Simulation summary

Compound, Symmetry, Case, Functional, Remark, Formation energy [eV]
MgHfPtZn, F-43m, "point defect N_i⁰, 32-site supercell, all Δμ = 0 relative to the elemental phases", DFT-HSE06, doubtful: it includes the strain energy of another functional's geometry, -0.3